Simulation summary

Calculations on TeF(g) + e⁻ → Te⁻(g) + F(g) with CCSD(T)//ωB97X-D3(BJ) (remark: not checked against measurements) yield a thermochemical threshold at 0 K of 1.61 eV. Calculations on La incorporated on the B sublattice in cubic BAs (charge-neutral defect, La displaced from the lattice site after relaxation) with r2SCAN + T-matrix and Boltzmann transport (remark: this method missed its lab check; rough, as an atom is too loosely held to be harmonic; its structure depends on the supercell's size) yield a critical defect concentration for a 10% drop in κL at 300 K of 2.8e+17 per cm³ and a critical defect concentration for a 50% drop in κL at 300 K of 2.8e+18 per cm³. With r2SCAN, we obtain for O incorporated on the N sublattice in w-AlN (charge -1, atom: N with 4 Al at 1.83 to 1.91 Å, 4.2 Å from the defect) a net Bader charge on N in the ground state of -2.45 e and a shift in the QTAIM atomic charge of N from its value in the defect-free crystal of -0.05 e. With LDA, we obtain for polar Pca2₁ ZrO₂ containing Ga on 6.25% of cation sites together with compensating O-site vacancies on 1.56% of O sites ((111) film with εxx = εyy = +1% in the film plane, one quasirandom Zr₃₀Ga₂O₆₃ supercell, monodomain, index 1 for the long axis, index 3 for the polarization direction relative to fluorite) (remark: not checked against measurements) a second-order elastic constant C44 of 68 GPa, a second-order elastic constant C55 of 60 GPa and a second-order elastic constant C66 of 100 GPa. Calculations on the reaction Al(CH3)* + 2 F* → Al vacancy + AlF2(CH3)(g) at a top Al atom (originally bonded to 4 F and 2 O) on amorphous AlOF model (surface: rebuilt, cell area: 1.39 nm²) with r2SCAN+rVV10 (remark: not checked against measurements; one site of one small amorphous model) yield an energy to desorb the etch product of 5.16 eV. With HSE06, we obtain for a near-interface Ga vacancy with added H in an amorphous HfO₂/amorphous InGa₃Zn₂O₈ stack (3.0 angstroms inside the InGa₃Zn₂O₈ (amorphous) from interface 1) (remark: one site in one model; the passivant doesn't stay bonded at the defect; the defect moves or rebonds away from this site; this method missed its lab check) a one third of the trace of the 17O hyperfine tensor A, atom with the most spin, charge state +3 of -43.0 MHz. Calculations on the gas-phase dissociative electron attachment e⁻ + Ru(allyl)Br(CO)3 → RuBr(CO)3⁻ + allyl with PBE0-D3(BJ)//ωB97X-D3(BJ) (remark: not checked against measurements) yield a thermochemical threshold at 0 K of -0.33 eV. With LAK on r2SCAN+rVV10 geometries, we obtain for 2H-phase WSe₂ (P63/mmc) with 3.12% Ta-for-W substitution (dopant concentration 5.0×10²⁰ cm⁻³) (bulk layered material, ordered neutral dopants, lattice constants fixed at pristine r2SCAN+rVV10 values, SOC neglected) (remark: the same calculation in HSE06 missed its lab check) an optical effective mass of the undoped host at the same hole concentration in the rigid-band approximation of 0.837 m0 and an unscreened Drude plasma frequency of the pure host with equivalent rigid-band hole doping of 0.911 eV.